## gaseous CH2CH2SH
ωB97M-V//ωB97X-D3(BJ) results
remark: not checked against measurements
AIE (cation rearranges): 6.64 eV

## monoclinic HfO2, C interstitial, N↑ − N↓ equivalent to 1 μB at q = +3 and 0 μB at q = +2, higher-lying local minimum at q = +2
DFT-r2SCAN results
remark: one charge is never the lowest (negative U); such energies were too low in their lab check
Eem for electron capture at q = +3 (vertical, if radiative): 1.19 eV